Computed values

When Au(111) deposited on LaGa2(0001) is calculated with r2SCAN+rVV10, the work of separation is 2.78 J/m², the shortest distance across is 2.93 Å and the contact potential is 1.80 eV.

When CoGa3(100) deposited on Cu(110), fit 3 is calculated with r2SCAN+rVV10, the work of separation is 2.80 J/m², the shortest distance across is 2.34 Å and the contact potential is -0.239 eV.

We ran r2SCAN+rVV10 on R-3m RbHoSe2(10-14) on Pnnm InS(010) and found that its work of separation is 0.444 J/m², its shortest distance across is 2.61 Å and its interface dipole is -1.26 eV.

When LaOBr(001) deposited on hexagonal MoTe2(0001) is calculated with r2SCAN+rVV10, the work of separation is 0.239 J/m², the shortest distance across is 3.84 Å and the interface dipole is -0.108 eV.